Calculated properties

PBE run on In4AsP3 [Cc] finished: density ρ = 4.795 g/cc, ⟨dNN⟩ = 2.588 Å, lattice parameter a = 8.486 Å, unit-cell edge length b = 14.70 Å, lattice constant c = 8.153 Å, interaxial angle β in the conventional cell = 121.3 degrees
PBEsol run on rock-salt HgTe [Fm-3m], started as rocksalt finished: density ρ = 10.05 g/cc, ⟨dNN⟩ = 3.004 Å, lattice parameter a = 6.009 Å, shortest distance between mercury and a neighbouring atom = 3.004 Å [observed: HgTe (F-43m): density = 8.079 g/cm³ (single crystal, 290 K)]
rev-vdW-DF2 run on Ge₂Pb₅C₅ [P3m1] finished: density ρ = 9.085 g/cc, ⟨dNN⟩ = 2.358 Å, lattice parameter a = 3.221 Å, lattice constant c = 25.25 Å, average distance from the Pb site to its first coordination shell = 2.996 Å
r²SCAN run on PtSi (platinum monosilicide) [Pmmn] finished: density ρ = 12.75 g/cc, ⟨dNN⟩ = 2.415 Å, lattice parameter a = 3.418 Å, unit-cell edge length b = 3.443 Å, lattice constant c = 4.941 Å, Pt-site bond length averaged over the 6 nearest neighbours = 2.518 Å [observed: PtSi (orthorhombic, Pnma): density = 12.4 g/cm³ (298 K)]